Calculated properties

Crystal & Space group & System & Theory & Mean density of states in a window of roughly ±0.4 eV centred on EF [states/eV per atom] \\
\hline
MgLa3Al2 & P-3m1 & neutral La vacancy (next to 4 Al and 4 Mg), 48-atom cell & MGGAC & 0.625 \\
NbTa₂VC₄ & R3m & Vac_V (q = 0), 32-atom cell & DFT-r2SCAN & 0.331 \\